Calculated properties

Task: estimate the HSE result for Ca3SnTe4 in Cmmm, #65.
Answer: calculated bandgap 2.3 eV